Simulation summary

SnGe2Si5 (space group I-42m) by DFT-HSE06 => median optical excitation energy 4.398 eV
BaSnS3 (space group Pnma, No. 62) by DFT-r2SCAN => median optical excitation energy 5.860 eV
Cd2Ta2O7 (space group C2/m) by DFT-HSE06 => median optical excitation energy 9.470 eV
PbHfO3 (space group R-3c, No. 167) by TASK => median optical excitation energy 8.069 eV